r2SCAN meta-GGA predicts that Ba₂Pt₄CuIn₃ [P4̄m2] has a states at the Fermi level per eV per atom of its element (Ba 5d) of 0.45, a states at the Fermi level per eV per atom of its element (Pt 5d) of 0.25, a states at the Fermi level per eV per atom of its element (Cu 3d) of 0.11, a states at the Fermi level per eV per atom of its element (In 5s) of 0.095 and a states at the Fermi level per eV per atom of its element (In 5p) of 0.57.

r2SCAN meta-GGA gives Fe4Rh2Pd5 [C2/m] a site moments (Rh) of 0.89 μB.

r2SCAN meta-GGA predicts that Ni9Ga2Sn [P4/mmm] has a log moment slope with log volume of 1.31 and a hydrostatic bulk modulus of 196 GPa.

r2SCAN meta-GGA gives Rb₂Tl₃OsO₆ [C2/m] a theoretical band gap of 0.0 eV.

r2SCAN meta-GGA gives Mg₇Al [I4/mmm] an elastic constant (C11) of 68.5 GPa, an elastic constant (C12) of 31.3 GPa, an elastic constant (C13) of 30.2 GPa, an elastic constant (C33) of 68.8 GPa, an elastic constant (C44) of 30.8 GPa and an elastic constant (C66) of 30.6 GPa.

r²SCAN+rVV10 predicts that K2LaPaSe4 [P2/m] has a resistivity times mean free path along worst axis of 170 ×10⁻¹⁶ Ω m² and a spin polarisation of current of 79 %.

r2SCAN meta-GGA gives Nb₃MoMn₈ [P1] a largest spin moment within a sphere of 2.94 μB.

r2SCAN meta-GGA predicts that Ti₃O [P3̄1c] has an absorption of a small sphere in water (400 to 700 nm) of 13 μm²/μm³ and an absorption of a small sphere in water (700 to 1350 nm) of 3.9 μm²/μm³.

r²SCAN+rVV10 shifted to the HSE06 gap predicts that C4H4AgN3O2 [Pca21] has a refractive index at 589 nm (along a) of 1.65, a refractive index at 589 nm (along b) of 1.88 and a refractive index at 589 nm (along c) of 1.79.

r²SCAN+rVV10 gives KNF5 [C2/m] a field gradient Vzz (K) of 1.70 ×10²¹ V/m², a field gradient's asymmetry (K) of 0.51, a quadrupole coupling size (K) of 2.48 MHz, a highest NQR line (K) of 1.29 MHz, a field gradient Vzz (N) of -13.3 ×10²¹ V/m² and a field gradient's asymmetry (N) of 0.02.

r²SCAN+rVV10 gives Cs₄AuBrF₂ [I4/mmm] a mean electron effective mass of 0.67 electron masses.

r²SCAN+rVV10 gives Tl₂Te₃ [Cc] a bulk over shear modulus of 2.88, a longitudinal sound speed of 2.08 km/s, a transverse sound speed of 1.02 km/s, a mean sound speed of 1.14 km/s, a Debye temperature of 104 K and a minimum lattice thermal conductivity of 0.21 W/(m K).

r2SCAN meta-GGA gives Ni₃Zn [Pm3̄m] an interband ε2 (3 eV) of 8.6 and an interband ε2 (5 eV) of 7.6.

r2SCAN meta-GGA gives 2H-NaTaS₂ a distance to the next valence band of 0.72 eV.

r2SCAN meta-GGA gives La₄InGa₂ [R3̄m] a states at the Fermi level per eV per atom of its element (La 5d) of 1.16, a states at the Fermi level per eV per atom of its element (La 4f) of 0.11, a states at the Fermi level per eV per atom of its element (In 5s) of 0.025, a states at the Fermi level per eV per atom of its element (In 5p) of 0.49, a states at the Fermi level per eV per atom of its element (Ga 4s) of 0.033 and a states at the Fermi level per eV per atom of its element (Ga 4p) of 0.63.

r2SCAN meta-GGA predicts that Ti₄AlGe₆Si [I4̄m2] has a field gradient Vzz (Al) of -0.95 ×10²¹ V/m², a field gradient's asymmetry (Al) of 0.00, a quadrupole coupling size (Al) of 3.37 MHz, a highest NQR line (Al) of 1.01 MHz, a field gradient Vzz (Si) of -3.49 ×10²¹ V/m² and a field gradient's asymmetry (Si) of 0.00.

r²SCAN+U gives Li₂NiCl₄ [Cmmm] an electron mass (along c) of 1.9 m_e and an electron mass (along a) of 5.8 m_e.

r2SCAN meta-GGA gives Nb₁₂PtAl₃ [Pmmm] an interband ε2 (3 eV) of 20 and an interband ε2 (5 eV) of 11.

r2SCAN meta-GGA gives MnRu₄Al₅ [P4/mmm] a volume of 13 Å³ per atom.

r2SCAN meta-GGA gives Mo₂Rh₉Pd [P4/mmm] a width of hyperbolic range of 0.00 eV and a mean interband ε2 from 800 to 2500 nm of 96.

r2SCAN meta-GGA predicts that Y₆NiIr [Pmc2₁] has an electrons per atom (filled shells, Y 4d) of 2.0, a band centre from the Fermi level (filled shells, Y 4d) of -1.47 eV, an electrons per atom (filled shells, Ni 3d) of 8.9, a band centre from the Fermi level (filled shells, Ni 3d) of -1.99 eV, an electrons per atom (filled shells, Ir 5d) of 8.1 and a band centre from the Fermi level (filled shells, Ir 5d) of -2.80 eV.

r2SCAN meta-GGA gives Ca₂RhO₃ [Immm] a plasma frequency of 3.05 eV, a rms Fermi velocity of 5.47 ×10⁵ m/s, a resistivity times mean free path of 30.0 ×10⁻¹⁶ Ω m², a lowest plasma frequency of 0.11 eV, a highest plasma frequency of 4.44 eV and a resistivity times mean free path along best axis of 13.6 ×10⁻¹⁶ Ω m².

r²SCAN+rVV10 gives RbLiNpBr₆ [P3̄1c] a formation energy of -1.8 eV per atom.

r²SCAN+U gives Ba₂BiCu₃O₆ [P4/mmm] a field gradient Vzz (Ba) of 14.0 ×10²¹ V/m², a field gradient's asymmetry (Ba) of 0.00, a quadrupole coupling size (Ba) of 80.1 MHz, a highest NQR line (Ba) of 40.0 MHz, a field gradient Vzz (Bi) of -5.20 ×10²¹ V/m² and a field gradient's asymmetry (Bi) of 0.00.